Computed values

Te-doped GaSb (F-43m, 2.7×10²⁰ cm⁻³, 1.56% of Sb sites substituted), neutral dopants periodically arranged on sites of -43m symmetry, undoped lattice constants from r2SCAN+rVV10
functional: r2SCAN meta-GGA
remark: not checked against measurements
mean nearest-neighbor distance of Te: 2.744 Å
displacement of Te from the lattice site: 0.00 Å
mean nearest-neighbor distance of the replaced atom in the undoped host: 2.643 Å

Te-doped GaP (F-43m, 7.7×10²⁰ cm⁻³, 3.12% of P sites substituted), periodic dopant array, charge state q = 0, cell fixed to the undoped r2SCAN lattice, local symmetry -43m
functional: r2SCAN meta-GGA
remark: not checked against measurements
mean nearest-neighbor distance of Te: 2.634 Å
displacement of Te from the lattice site: 0.00 Å
mean nearest-neighbor distance of the replaced atom in the undoped host: 2.361 Å